DFT results

* AgTeO4 (No. 29): r²SCAN largest spin moment within a sphere 0.37 μB, mean spin splitting in the top 1 eV of filled states 0.020 eV, mean spin splitting in the bottom 1 eV of empty states 0.026 eV, best other order less best altermagnet 0.6 meV per magnetic atom
* Ga6Zn2Ba (No. 123): r²SCAN bulk modulus 56 GPa